First-principles data

PBEsol run on HgSe (mercury selenide), 2D slab finished: ionization potential = 5.1 eV
r2SCAN run on Al3 Co1 Pt1 (P2_1/m, no. 11) finished: volume = 15 Å³ per atom
PBEsol run on Pb6 Se5 (C2/m, no. 12) finished: bulk modulus = 38 GPa
rVV10 run on ordered In0.75Ga0.25Se (R3m, no. 160), Sn-for-In substitution (site 2 of 3), substitution level 1/12 (remark: doubtful: the moment doesn't fit the electron count, so bands are partly filled on this k-mesh) finished: net spin moment of the cell = 0.556 μB, largest spin moment on one atom = 0.068 μB
optB88-vdW run on Ag1 Ba2 Ir1 N1 (P4/mmm, no. 123), neutral N monovacancy, 30-atom supercell finished: density of states within about 0.4 eV of the Fermi level = 0.465 states/eV per atom
LDA run on Ag1 Se2 Y1 (P-3m1, no. 164), (11-20) face, 8.0 Å thick (remark: doubtful: it includes the strain energy of another functional's geometry) finished: surface energy = 0.7 J/m²
HISS run on Au5 Ti3 (P4/mmm, no. 123), (110) face, 7.2 Å thick (remark: doubtful) finished: work function = 4.3 eV
r2SCAN+D3(BJ)-ATM+SOC run on V4GeSiN2 (P-6m2), (11-20) surface, 4.4 Å film finished: density of states within about 0.2 eV of the Fermi level = 0.681 states/eV per atom
HSE12s run on Ca2Ir2InSn3 (Cm), (010) surface, 6.5 Å film finished: work function = 3.9 eV
PBE0 run on Al1 F6 Fe1 (R-3, no. 148), neutral Al monovacancy, 32-atom supercell finished: calculated widest gap near the Fermi level = 4.350 eV, calculated gap between filled and empty levels = 4.350 eV, net spin moment of the cell = 17 μB, largest spin moment on one atom = 4.309 μB
r2SCAN run on Co9 Ta2 W1 (P4/mmm, no. 123), neutral W monovacancy, relative to the pure elements, supercell of 48 atoms finished: defect formation energy = 3.4 eV
r2SCAN run on C3 N2 Ti8 (C2/m, no. 12), (110) face, 10.2 Å thick finished: surface energy = 2.5 J/m²
r2SCAN run on YFe4As2 (P42/mnm), Ge substituting for As, 1 in 8 (remark: doubtful) finished: net spin moment of the cell = 42.78 μB
PBEsol run on C4 Si2 Ti5 W1 (P3m1, no. 156), Ge-for-Si substitution (next to 6 Ti), substitution level 1/8 finished: substitution energy = -0.1 eV
HSE06 run on Mg1 Ni2 O4 (C2/m, no. 12), neutral O monovacancy (site 2 of 3), relative to the pure elements, supercell of 28 atoms (remark: doubtful: it includes the strain energy of another functional's geometry) finished: defect formation energy = 2.5 eV
r2SCAN+D3(BJ)-ATM run on Nb1 O8 Ti3 (Cm, no. 8), neutral O monovacancy (site 6 of 8), relative to the pure elements, supercell of 36 atoms finished: defect formation energy = 5.8 eV
HSE06 run on Ga1 Ru1 Sc1 Zr1 (P4mm, no. 99) finished: density of states within about 0.4 eV of the Fermi level = 0.237 states/eV per atom
LDA run on Al4 As4 Cd1 Se1 (R3m, no. 160), (11-20) face, 8.1 Å thick finished: electron affinity = 4.3 eV
HSE06 run on Cu2MnGeS4 (Pmn21), neutral Ge-on-Mn antisite, 32-atom cell finished: calculated widest gap near the Fermi level = 1.748 eV, calculated gap between filled and empty levels = 1.748 eV, net spin moment of the cell = 15 μB, largest spin moment on one atom = 4.423 μB [expt.: undoped Cu2MnGeS4 (Pmn21): band gap 1.9 eV]
r2SCAN run on corundum-type vanadium sesquioxide, (10-11) face, 7.9 Å thick (remark: doubtful) finished: surface energy = 1.7 J/m²
HSE06 run on O8 Pt2 S1 Se1 (Amm2, no. 38) finished: calculated band gap = 1.6 eV
HSE06 run on Co1 Ni2 Pd1 (P-6m2, no. 187) (remark: doubtful: it includes the strain energy of another functional's geometry) finished: energy of formation = 0.0 eV per atom
HISS run on Ag1 S2 Y1 (P3m1, no. 156), (11-20) face, 6.0 Å thick finished: calculated band gap = 3.5 eV
LDA run on ZrS2 (zirconium disulfide) (R-3m, no. 166) finished: volume = 21 Å³ per atom
rev-vdW-DF2 run on ordered HfS0.2Se1.8 (P1, no. 1), P-for-Se substitution (site 7 of 9), substitution level 1/18 finished: calculated widest gap near the Fermi level = 0.284 eV, calculated gap between filled and empty levels = 0.000 eV
mBEEF run on C2 N5 V3 W4 (P3m1, no. 156) finished: density of states within about 0.4 eV of the Fermi level = 0.303 states/eV per atom
r2SCAN+SOC run on Au2Ag8Zn (C2/m), (110) surface, 7.8 Å film finished: work function = 4.2 eV
rVV10 run on Sb8 Te3 (C2/m, no. 12), neutral N interstitial, 33-atom supercell finished: density of states within about 0.4 eV of the Fermi level = 0.256 states/eV per atom
MS-B86bl run on Fe2Ni3Pt4 (Fmm2) finished: net moment = 1.1 μB per atom
r2SCAN run on Cu2 In1 Sc2 (P4/mbm, no. 127), (100) face, 7.1 Å thick (remark: doubtful) finished: density of states within about 0.2 eV of the Fermi level = 0.924 states/eV per atom
BLYP run on SrAuAl4Ge2 (R-3m), neutral Sr vacancy, 32-atom cell, from the pure elements (remark: doubtful: it includes the strain energy of another functional's geometry) finished: defect formation energy = 2.6 eV
r2SCAN run on B1 Co6 Sn2 (Fm-3m, no. 225), (111) face, 4.3 Å thick finished: surface energy = 1.3 J/m²